First-principles data

DFT-PBEsol run on GeSi5 (C2/m, no. 12), ε_[010] = -1%, uniaxial finished: computed band gap Eg = 0.34 eV
DFT-HSE06 run on hexagonal-diamond Ge (P63/mmc), +0.8% uniaxial strain along [11-20] finished: computed band gap Eg = 0.18 eV
r²SCAN+D3(BJ) run on Sn2SSe3 (P3m1, no. 156) finished: computed band gap Eg = 0.00 eV
DFT-PBE run on V6GeSi (Pm-3, no. 200), ε_[001] = +1%, uniaxial finished: computed band gap Eg = 0.00 eV
HSE06@PBE run on Mo2S2SeTe (P3m1, no. 156), +3% (0001) biaxial strain, out-of-plane dimension fixed finished: computed band gap Eg = 0.68 eV
HSE06@PBE run on cubic indium phosphide (F-43m, no. 216), -1% (001) biaxial strain finished: computed band gap Eg = 1.08 eV; vs expt.: unstrained InP (F-43m): band gap = 1.42 eV
DFT-PBE run on CdHgCo4O8 (F-43m, no. 216) finished: computed band gap Eg = 0.53 eV
optB86b-vdW run on Si3Ge7C2 (Cm) finished: computed band gap Eg = 0.00 eV